Computed values

Ti$_{3}$N (titanium nitride) [R-3c, No. 167]; vdW-DF3-opt1 (remark: doubtful: it includes the strain energy of another functional's geometry); formation enthalpy -1.10 eV/atom
PtPdNi$_{2}$ intermetallic [R-3m, No. 166], (11-20) surface plane, 6.7 Å film; DFT (r2SCAN); density of states within about 0.2 eV of the Fermi energy 0.697 states/eV per atom; spin polarisation in the vicinity of the Fermi level -50.96 %; largest local magnetic moment (spin contribution) 1.172 Bohr magnetons
Cu2Al3 [P-3m1]; r2SCAN+SOC; density of states within about 0.4 eV of the Fermi energy 0.231 states/eV per atom
NiTa2O6 [P42/mnm], Ag substituting for Ta, 12.5% Ag; DFT (PBEsol) (remark: doubtful: the moment doesn't fit the electron count, so bands are partly filled on this k-mesh); total spin magnetic moment of the cell 5.708 Bohr magnetons; largest local magnetic moment (spin contribution) 1.520 Bohr magnetons
Y$_{2}$FeNiGe$_{4}$ (yttrium iron nickel germanide) [Amm2, No. 38], (0 1 0) surface plane, 4.1 Å film; hybrid DFT (HSE06); computed bandgap 0.00 eV
Y$_{4}$Sc$_{3}$GaC$_{4}$O$_{4}$ [Pm, No. 6]; DFT (PBEsol); mean atomic volume 14.7 Å³/atom
V2Ru [P-3m1]; hybrid DFT (HSE06); computed bandgap 0.00 eV
MgCdSSe [P3m1]; hybrid DFT (HSE06); computed largest E$_{g}$ near the Fermi energy 2.225 eV; computed energy gap between occupied and unoccupied states 2.225 eV